First-principles data

Task: estimate the transition-state theory on rev-vdW-DF2//r²SCAN+rVV10 result for bis(ethylcyclopentadienyl)ruthenium adsorbed on a full inhibitor layer of butylphosphonic acid (bound by BuPO3H2 → PC4H10O3* + ½ H2; 5.9 per nm²) on clean molybdenum (110) surface (1.54 nm² cell, gas at 10 Pa) (remark: not checked against measurements; with estimated vibrations).
Answer: log10 θ_eq of the intact molecule at 250 °C, neglecting reactions -10.9

Task: estimate the r²SCAN+rVV10 result for the reaction Ru(EtCp)2 → C14H17Ru* + H* (by C-H scission; Ru(EtCp)2 = bis(ethylcyclopentadienyl)ruthenium) at a full inhibitor layer of pyridine (bound by pyridine → pyridine*; 2.5 per nm²), less one molecule per cell, on bare Ru(0001) (1.57 nm² cell).
Answer: atoms-in-molecules (AIM) charge of the reacting Ru atom at the transition state 0.09 e, atoms-in-molecules (AIM) charge of the reacting C atom at the transition state -0.33 e and atoms-in-molecules (AIM) charge of the reacting H atom at the transition state 0.00 e

Task: estimate the r²SCAN result for the Σ3 (111)[1-10] symmetric tilt grain boundary (coherent twin) in fcc Cu.
Answer: minimum Cu–Cu separation 2.53 Å

Q: What does RPBE//r²SCAN+rVV10 give for the reaction Si-H* + Si2Cl6 → Si-Cl* + SiH(SiCl3)Cl2 (ligand's swap with surface hydrogen; SiCl3 = trichlorosilyl) on hydrogen-passivated Si(100)-2×1 surface with one H bonded to each dimer Si atom (1.18 nm² cell) (remark: not checked against measurements)?
A: The initial-state adsorption energy ΔE_ads (negative if energetically favourable) is 0.56 eV, the E_rxn (non-interacting reactants to non-interacting products) is 0.03 eV, the ΔE_rxn from separated reactants to products still adsorbed on the surface is 0.31 eV and the energy required to desorb the gaseous product is -0.27 eV.